ScBiO4 (P2/c); r2SCAN meta-GGA; formation energy from the elements -2.14 eV/atom
Ni3CoSi4 (P2_1/m); r2SCAN meta-GGA; formation energy from the elements -0.47 eV/atom
Al2MgTe3Se (P1); r²SCAN+rVV10; formation energy from the elements -0.79 eV/atom
TiNb3O6 (R-3); r²SCAN+U; formation energy from the elements -2.84 eV/atom
CoFeO5P (Pnma); r²SCAN+U; formation energy from the elements -2.02 eV/atom
SnCd2O4 (Pbam); r2SCAN meta-GGA; formation energy from the elements -1.55 eV/atom
MnAsO4 (P2_1/c); r²SCAN+U; formation energy from the elements -1.69 eV/atom
C4H4Li2O6 (Cc); r²SCAN+rVV10; formation energy from the elements -1.18 eV/atom
V4SrCs2O12 (P4/mmm); r2SCAN meta-GGA; formation energy from the elements -2.70 eV/atom
Cu2CdSnTeSe3 (Cm); r²SCAN+rVV10; formation energy from the elements -0.38 eV/atom
Ba3InB3O9 (R-3); r2SCAN meta-GGA; formation energy from the elements -2.83 eV/atom
PbS3 (P2_1/m); r²SCAN+rVV10; formation energy from the elements -0.25 eV/atom